First-principles data

r2SCAN gives FeNi2TeO6 (R3, rhombohedral) (+2% isotropic strain within the (0001) plane) (remark: not the ground state) a computed band gap E_g of 0.00 eV.

vdW-DF2 predicts that Mn2Rh2SbBi3 (Pm) has a computed band gap E_g of 0.00 eV.

HSE06@PBE predicts that Ga3Al3P2As4 (P3m1) (+2.25% shear strain between [1-100] and [0001]) has a computed band gap E_g of 1.74 eV.

RPBE gives Ni2ZnGe (Fm-3m, cubic) (at a pressure of 6 GPa) a computed band gap E_g of 0.00 eV.